At the PBEsol level, SmMn2Si2 (space group I4/mmm) (-3% biaxial strain in the (001) plane, other dimensions held) shows a mean density of states in a window of roughly ±0.2 eV centred on E$_{F}$ of 1.926 states/eV per atom, a spin polarisation near the Fermi level of 75.14 %, a largest local magnetic moment (spin contribution) of 5.316 μB, a strain energy of 22.91 meV per atom and an average in-plane stress (σ$_{xx}$ + σ$_{yy}$)/2 (tensile > 0) of -8.814 GPa. According to PBEsol, Co3Cu2 (space group P-3m1) (+3.6% uniaxial strain along [0001]) has a mean density of states in a window of roughly ±0.2 eV centred on E$_{F}$ of 0.715 states/eV per atom, a spin polarisation near the Fermi level of -52.64 %, a largest local magnetic moment (spin contribution) of 1.572 μB and a stress along the uniaxial loading direction (positive for tension) of 10.24 GPa. At the PBEsol level, ThCr$_{2}$B$_{6}$ (space group Immm) (-2% uniaxial strain parallel to [001]) shows a mean density of states in a window of roughly ±0.2 eV centred on E$_{F}$ of 0.348 states/eV per atom, a strain energy of 6.235 meV per atom and a stress along the uniaxial loading direction (positive for tension) of -10.88 GPa. According to r2SCAN+D3(BJ), Sn$_{2}$PbSi (space group R3m) (+2% strain along [0001], no Poisson relaxation) has a mean density of states in a window of roughly ±0.2 eV centred on E$_{F}$ of 0.103 states/eV per atom.